Computed values

[r²SCAN+rVV10] WSTe [#1], substitutional antimony on the tellurium site (site 1 of 4), 1 in 8: substitution energy = 1.09 eV
[DFT-LDA] HfZrCS [#187], substitutional fluorine on the sulfur site (next to 6 Hf), 1 in 8 (remark: doubtful: it includes the strain energy of another functional's geometry): substitution energy = 0.13 eV